First-principles data

DD-RSH-CAM predicts that a substitutional Nb impurity at the B site in Al7BN8 (space group Cm) (alloy with an ordered atomic arrangement) has a distance from the Nb atom to its nearest neighbour, N (charge -1) of 2.16 Å, a displacement of the Nb atom from the lattice site (charge -1) of 0.31 Å, a distance from the Nb atom to its nearest neighbour, N (charge -2) of 2.07 Å, a displacement of the Nb atom from the lattice site (charge -2) of 0.35 Å, a distance from the Nb atom to its nearest neighbour, N (charge -3) of 2.15 Å and a displacement of the Nb atom from the lattice site (charge -3) of 0.29 Å.